| Compound | System | Theory | Remark | Minimum segregation energy over all sites, relative to a substitutional site in bulk CuAl2 (negative if bound) [eV] |
|---|---|---|---|---|
| In substituting for Cu at the (211) twin boundary in θ-CuAl2 | 0.74 nm² per solute atom | PBEsol | not checked against measurements; a lower, rearranged form isn't counted | -0.38 |